- pristine W(110), reaction [C2H3O2]* + HfCl4 → Cl* + [C2H3O2]HfCl3* at a full inhibitor layer of acetic acid (bound by AcOH → C2H3O2* + ½ H2; 7.4 per nm²), less one molecule per cell,, slab cell with a surface area of 1.48 nm²: r2SCAN+rVV10 length of the reacting Hf–O bond in the transition-state structure 2.19 angstrom, length of the reacting Hf–Cl bond in the transition-state structure 2.67 angstrom, length of the reacting Cl–W bond in the transition-state structure 3.76 angstrom, length of the reacting O–W bond in the transition-state structure 3.10 angstrom
- 2H-molybdenum(IV) telluride (space group P6₃/mmc), Sn_Te defect: G0W0@r2SCAN + r2SCAN+rVV10 relaxation energies (remark: not converged with the cell's size; not checked against measurements) charge-state transition level (0/−) referenced to the VBM 0.60 eV
- ScAuGe (space group P6₃mc), crystal structure from r2SCAN: r2SCAN + Boltzmann transport with a constant mean free path (remark: not checked against measurements; its Fermi surface is small, so slight doping could change this greatly) transverse Lorentz-force magnetoresistance Δρ/ρ (mean over three axes, B × MFP = 100 T nm) 1.3 %, transverse Lorentz-force magnetoresistance Δρ/ρ (mean over three axes, B × MFP = 1000 T nm) 66 %, longitudinal orbital magnetoresistance Δρ/ρ at Bℓ = 100 T nm, averaged over three axes 0.23 %, longitudinal orbital magnetoresistance Δρ/ρ at Bℓ = 1000 T nm, averaged over three axes 6.6 %
- PF₂O* dissociation to PF₂* + O* at the (111) surface of iridium: harmonic transition-state theory on r2SCAN+rVV10//rev-vdW-DF2 (remark: the same calculation in rev-vdW-DF2 missed its lab check on barriers) log10 of the forward rate constant in s⁻¹ at 200 °C -7.2, log10 of the forward rate constant in s⁻¹ at 300 °C -3.7, log10 of the forward rate constant in s⁻¹ at 400 °C -1.2, log10 of the reverse rate constant in s⁻¹ at 300 °C, per site at unit coverages 0.5
- clean MgO(100) surface, reaction MgCl2(TMEDA)* + 2 H* (on O) → Mg vacancy holding 2 H + MgCl2(TMEDA)(g) (TMEDA = tetramethylethylenediamine) at a top Mg atom (originally bonded to 5 O), A = 1.41 nm² per surface cell: RPBE//r2SCAN+rVV10 (remark: not checked against measurements; a state may be metastable) desorption energy of the volatile etch product 0.04 eV
- (Ga, Ta) co-doped rutile TiO₂ with 1 Ga and 1 Ta on Ti sites in 8 formula units, lowest-energy configuration found, relaxed to zero stress, space group Cm, parent rutile axes with a ≤ b: LDA (remark: not checked against measurements; undoped rutile TiO2 comes out much too soft; includes local shifts around the defects) mean polar off-centring of titanium along the a axis 0.016 angstrom, avg. Ti polar shift ∥ b 0.016 angstrom, average Ti polar off-centering along c 0.029 angstrom
- hafnium monosilicide(201) surface (space group Pnma), outer planes as cut: HfSi/Si/Si/HfSi at depths of 0.0/0.6/0.9/1.6 Å, axes: 6.9 × 3.8 × 5.2 Å: rev-vdW-DF2 (remark: not checked against measurements) γ_surf (at mid-range chemical potentials) 2.71 J/m², γ_surf (Si-poor limit) 2.84 J/m², γ_surf (Si-rich limit) 2.57 J/m²
- H/Si₀.₅Ge₀.₅(100)-(2×1) at a coverage of one H on each dimer atom, etch step (*Ge)2(*SiH)GeH + NF2(g) → (*Ge)2(*SiH)Ge• + NHF2(g) (NF2• taking H), 1.22 nm² slab model: HSE06-D3(BJ)//r2SCAN+rVV10 (remark: not checked against measurements; one random arrangement of the alloy) ΔE_ads prior to reaction (< 0 when bound) -0.11 eV, energy of reaction for infinitely separated reactants and products -0.16 eV, adsorbed product complex energy with respect to the isolated reactants -0.38 eV, energy required to desorb the volatile reaction product 0.22 eV
- amorphous mixed oxide of indium, gallium and zinc in the atomic proportions 2:3:1, O atom (bonded to 3 In; 3.32 Å from the defect) at an O vacancy (charge 0; the missing O was bonded to 2 In, 1 Ga and 1 Zn; nearest metals Ga at 1.6 Å, In at 1.7 Å, Zn at 2.1 Å, In at 2.5 Å and In at 3.5 Å): LAK on r2SCAN geometries (remark: such values missed their lab check; a learned potential made the glass) oxygen-17 quadrupolar coupling C_Q -4.49 MHz
- amorphous In-Ga-Zn oxide (In:Ga:Zn = 2:1:2), In atom (bonded to 4 O at 2.03 to 2.08 Å), defect-free, quenched sample 4: HSE06 on r2SCAN geometries (remark: such values missed their lab check, which had only other elements; a learned potential made the glass) C_Q(¹¹⁵In) -182 MHz
- 2 ML of pseudomorphic Ni on Cu(100): PBEsol (remark: the added element's arrangement is assumed) WF 5.04 eV
- NiAs-type palladium monoantimonide: r2SCAN unit-cell edge length a 4.109 angstrom, c-axis lattice parameter 5.643 angstrom [expt.: a = 4.07, c = 5.582 Å (NiAs type)]
- AlMe2Cl adsorbed on bare monoclinic HfO2(-111), undissociated, 0.76 molecules/nm²: r2SCAN+rVV10 (remark: not checked against measurements; counts from the monomer, though the vapour can be largely dimers) adsorption energy (negative if bound) -2.94 eV
- a-InGaZnO₄ (low density, 5.24 g/cc), O atom (neighbours Ga at 1.93 Å (which has 4 O), In at 2.20 Å (5 O), In at 2.26 Å (5 O), In at 2.28 Å (5 O); 2.64 Å from the defect) at an O vacancy holding one H (charge -1; as H on metal; the missing O was bonded to 2 In and 1 Ga; nearest metals Ga at 1.8 Å, In at 2.2 Å, In at 2.5 Å, Ga at 3.2 Å and In at 3.5 Å): HSE06 on r2SCAN geometries (remark: such values missed their lab check; a learned potential made the glass; metals trap two of the electrons, and in HSE06 such forms are almost never as stable as charge +1; includes a lasting rearrangement of the glass; the sign means little, as η is near 1) oxygen-17 quadrupolar coupling C_Q 2.34 MHz, electric field gradient asymmetry parameter 0.91
- α-quartz SiO2 (space group P3221), B on Si's site next to Ge on Si's site, charge +1, spin 1, about C1 symmetry, nucleus: O with 1 B at 1.45 Å and 1 Si at 1.68 Å, 2.36 Å from the atom with the most spin: HSE06 (remark: HSE06, which gave the structure, may spread the hole too far) smallest-magnitude principal value of the ¹⁷O hyperfine tensor 22.0 MHz, ¹⁷O principal hyperfine coupling constant (middle by magnitude) 23.1 MHz, ¹⁷O HFC principal value A_ii (greatest in magnitude) -103 MHz, A_iso^core(¹⁷O) 35.9 MHz
- gaseous W(O)H2, name: dihydridooxotungsten: binary-encounter-Bethe (BEB) theory on Hartree-Fock orbitals with an ωB97M-V threshold (remark: not checked against measurements; Hartree-Fock's electronic state may differ from DFT's) peak electron-impact total ionization cross section (TICS) 6.80 Å², electron energy at which the ionization cross section peaks 76 eV
- pristine Ru(0001), reaction Ru(C6H6)(chd) → C12H13Ru* + H* (by C-H scission; Ru(C6H6)(chd) = (benzene)(1,3-cyclohexadiene)ruthenium) at a full inhibitor layer of acetylacetone (enol) (bound by Hacac → C5H7O2* + ½ H2; 2.5 per nm²), 1.57 nm² slab cell, gas phase at 10 Pa: transition-state theory on rev-vdW-DF2//r2SCAN+rVV10 (remark: not checked against measurements; an unconfirmed saddle; assumes that the H is carried off; the inhibitors move aside, over an unknown barrier; with estimated vibrations) log10(r_net / s⁻¹) per site at 150 °C, competing reactions neglected -4.2, log10(r_net / s⁻¹) per site at 250 °C, competing reactions neglected -3.6, log10(r_net / s⁻¹) per site at 350 °C, competing reactions neglected -3.2
- germanium (space group Fd3̄m), [221] tensile deformation with full transverse and shear relaxation: r2SCAN true stress at 1% elongation 1.43 GPa, true stress at 2.5% elongation 3.46 GPa, true stress at 5% elongation 6.31 GPa, true stress at 7.5% elongation 8.80 GPa, true stress at 10% elongation 10.8 GPa, true stress at 12.5% elongation 12.3 GPa
- scandium trialuminide (space group Pm3̄m), hydrogen atoms inserted at random interstitial positions, 2.9 per 100 lattice sites, initial site selected by a machine-learning potential: PBEsol (remark: the interstitials may not be on their most stable site) shortest H–H distance 2.34 angstrom, minimum H–Sc nearest-neighbor distance 1.91 angstrom, minimum H–Al nearest-neighbor distance 1.83 angstrom, shortest Sc–Sc distance 4.04 angstrom, minimum Sc–Al nearest-neighbor distance 2.80 angstrom, shortest Al–Al distance 2.71 angstrom
- amorphous In-Ga-Zn oxide (In:Ga:Zn = 5:1:3), O atom (bonded to 2 In and 2 Zn at 1.92 to 2.21 Å), defect-free, quenched sample 1: r2SCAN (remark: such values missed their lab check; a learned potential made the glass) oxygen-17 quadrupolar coupling C_Q 1.15 MHz, electric field gradient asymmetry parameter 0.76
- a-Al₂O₃/ML-WSe₂, O atom (bonded to 2 Al at 1.68 Å with an angle of 119°; 2.0 Å into the amorphous Al2O3 from the interface) in a stack: HSE06 ΔSCF on HSE06+D3(BJ) geometries (remark: atoms' shifts narrowly missed their lab check; one small model of the interface) ΔBE(O 1s) vs. the amorphous Al₂O₃ interior mean -0.68 eV
- 2×1-reconstructed silicon (001) surface passivated with chlorine, reaction BH3(g) + Cl* → BH2* + HCl(g) (exchange with a surface group; the two bonds swap partners) at a surface Si atom, lateral cell size 2.36 nm²: r2SCAN+rVV10 (remark: not checked against measurements) ΔE‡ relative to the adsorbed reactants 1.77 eV, barrier height measured from the separated reactants 1.56 eV, transition-state energy relative to the adsorbed products 1.28 eV, maximum rise in energy from any state to a later one on the full reaction and desorption profile 1.77 eV
- surface step cyclo[CH₂CH₂CH₂CH₂CHCH]* → cyclo[CH₂CH₂CH₂CHCHCH]* + H* on the Si-terminated C54-TiSi₂(111) surface: optB88-vdW//rev-vdW-DF2 (remark: the same calculation in rev-vdW-DF2 missed its lab check) activation energy (E_a) relative to the adsorbed reactant state 1.04 eV, apparent activation energy relative to the gas-phase reactant 0.19 eV
- amorphous mixed oxide of indium, gallium and zinc in the atomic proportions 5:1:6, O atom (bonded to 3 In and 2 Zn at 2.10 to 2.29 Å), quenched, defect-free, sample ID 4: r2SCAN (remark: such values missed their lab check; a learned potential made the glass) oxygen-17 quadrupolar coupling C_Q -1.38 MHz, electric field gradient asymmetry parameter 0.76
- gadolinium-doped zinc blende Al₀.₇₅Sc₀.₂₅N, 4.17 at.% on the cation sublattice, σ = 0, single SQS configuration, Al₃₄Sc₁₂Gd₂N₄₈: HSE06 on r2SCAN+rVV10 geometries (remark: this method missed its lab check; 4f levels left out) theoretical band-gap energy (counting any defect levels) 3.88 eV
- Mo(110)-(2×1) with 0.5 ML of O in threefold hollow sites, C atom (in C2H5; bonded to 2 H and C, and to 2 Mo of the surface) of reacted ZnEt2 (split into C2H5Zn (on Mo) and C2H5 (on Mo)), adsorbed at a surface density of 0.89 × 10¹⁴ per cm²: PBEsol ΔSCF on r2SCAN+rVV10 geometries (remark: not checked against measurements; other products may be lower) core-level C 1s binding-energy shift (relative to C bonded to 2 H, C and Zn in gaseous ZnEt2, after adding the adsorbate-free surface's work function) -0.81 eV
- thermal ALD cycle for TaSi₂ on the Si-terminated (101̄2) face of TaSi₂ (first half-cycle Ta((CH₃)₃CN)(N(CH₃)₂)3, second half-cycle SiH₄), doses: 10 Pa for 2 s then 100 Pa for 10 s, with 5 s purges: a mean-field microkinetic model on rev-vdW-DF2 (worse than guessing on published processes) (remark: this model missed its lab check; growth from the precursor alone may be false; the model has no sink for the precursor's carbon, so any that stays limits growth; saturation is unsure, as dense layers rebuild the surface; no growth of TaSi2, with solid SiC favoured; that may be false, as this functional puts deposition too far uphill) net growth per cycle of silicon at a deposition temperature of 200 °C 0.00 atoms/nm², net growth per cycle of tantalum at a deposition temperature of 200 °C 0.00 atoms/nm²
- prereaction complex for Al(CH₃)₃(g) + SiH(OSiH₃)₃(g) → AlH(CH₃)₂(g) + Si(CH₃)(OSiH₃)₃(g), singlet; second reactant: a molecular model of a hydride; surface modeled: silica: ωB97X-D3(BJ) Al–C distance (bond broken in the reaction) 1.97 angstrom, aluminum-carbon bond order from Mayer analysis for the bond that the reaction breaks 1.01, Si–H distance (bond broken in the reaction) 1.46 angstrom, silicon-hydrogen bond order from Mayer analysis for the bond that the reaction breaks 1.00, r_Al–H (bond formed during the reaction) 3.51 angstrom, Mayer bond order for the aluminum–hydrogen bond established in the course of the reaction 0.00
- gas-phase dissociative electron attachment e⁻ + SiCl3(OMe) → SiCl3⁻ + OCH3: ωB97M-V//ωB97X-D3(BJ) (remark: not checked against measurements) thermochemical threshold at 0 K 2.00 eV
- nickel monosilicide (space group Pnma), free-standing (100) nanofilm (thickness 0.77 nm), 12-atomic-layer slab, Si-terminated on both sides, unrelaxed spacing of 0.87 Å to the subsurface Ni layer, ordered Cl adlayer of 5.4 atoms/nm² on the top surface: r2SCAN N(E_F) per atom of the conductor 0.361 states/(eV atom)
- O* on Rh(111) with 6.0 pre-adsorbed CO* per nm², lateral cell area: 1.01 nm²: optB88-vdW//rev-vdW-DF2 (remark: the same calculation in rev-vdW-DF2 missed its lab check on clean surfaces) energy of formation from H₂O(g) and H₂(g) 0.46 eV, weakening of adsorption relative to the clean surface (positive if weaker) 0.31 eV
- (100) slab in vacuum with 8 cation layers cleaved from bulk rock-salt AlN (space group Fm-3m), before adsorption: PBEsol on r2SCAN+rVV10 geometries (remark: not checked against measurements) γ_surf (mean of both faces) 1.51 J/m², ΔE vs. bulk WZ (P63mc) 398.8 meV per cation, energy of the crystal that it was cut from relative to the bulk wurtzite (P63mc) phase 207.2 meV per cation, abs(E_vac(top face) − E_vac(bottom face)) 0.00 eV